Crystal & Case & Theory & Remark & min. Si-N bond distance [Å] & Si-N bond length (max) [Å] & Interatomic distance of the Si-N bond (substrate to adsorbate) [Å] \\
\hline
amorphous Si₃N₄ with NH₂ and NH surface densities of 4.3 and 4.3 nm⁻², respectively & surface Si atom (bonded to 3 N, and to N of the adsorbate; 1.4 Å below the adsorbate-free surface's top heavy atom) beside intact adsorbed BuNH2, coverage 0.86 per nm² & r²SCAN+rVV10 & one small patch, and a learned potential made the glass; the surface is metastable, as it has a lower form; a bond of the surface opens & 1.69 & 1.71 & 1.89 \\